Simulation summary

formula, symmetry, functional, average Bader charge of Ba [e], average Bader charge of Ag [e], average Bader charge of Zn [e]
tetragonal ZnAg7Ba2, "P-4m2, no. 115", r²SCAN, 1.32, -0.38, 0.01